CH3 adsorbed on fluorinated α-Al2O3(0001), with 15.3 bridging F per nm², coverage 0.73 per nm², intact | r²SCAN+rVV10 | E$_{def}$,surf: 0.00 eV | deformation energy of the adsorbate: 0.00 eV | interaction term of the adsorption energy, with adsorbate and surface in their deformed geometries: -0.11 eV | nonlocal vdW term of the adsorption energy: -0.08 eV | change in zero-point energy upon adsorption: 0.03 eV | highest-frequency harmonic mode of the adsorbate: 3288 cm-1
EtOH adsorbed on TiN(111), with a full layer of O in the places of the next N, coverage 1.08 per nm², intact | r²SCAN+rVV10 (remark: an idealized termination) | E$_{def}$,surf: 0.68 eV | deformation energy of the adsorbate: 0.05 eV | interaction term of the adsorption energy, with adsorbate and surface in their deformed geometries: -1.27 eV | nonlocal vdW term of the adsorption energy: -0.24 eV
bis(N,N'-diisopropylacetamidinato)cobalt adsorbed on bare Cu(111), coverage 0.67 per nm², intact | r²SCAN+rVV10 (remark: partly dissociated, with a bond stretched by over 18%) | E$_{def}$,surf: 0.38 eV | deformation energy of the adsorbate: 1.89 eV | interaction term of the adsorption energy, with adsorbate and surface in their deformed geometries: -4.17 eV | nonlocal vdW term of the adsorption energy: -1.63 eV
Zr(OiPr)4 adsorbed on α-cristobalite SiO2(101) with 4.9 single silanols per nm², coverage 0.61 per nm², intact | r²SCAN+rVV10 (remark: at best metastable, as a reacted form is lower in r2SCAN+rVV10) | E$_{def}$,surf: 0.24 eV | deformation energy of the adsorbate: 0.43 eV | interaction term of the adsorption energy, with adsorbate and surface in their deformed geometries: -2.33 eV | nonlocal vdW term of the adsorption energy: -0.76 eV